Simulation summary

compound & symmetry & system & theory & remark & ΔE$_{f}$ [eV] \\
\hline
La$_{4}$As$_{2}$TeS & Imma & neutral Te vacancy, 32-atom cell, from the pure elements & rMS-RPBEl & doubtful: it includes the strain energy of another functional's geometry & 3.77 \\
NiCuZnAl & P4mm & neutral Cu-on-Zn antisite defect, 32-atom cell, from the pure elements & GGA-PBEsol & - & 0.28 \\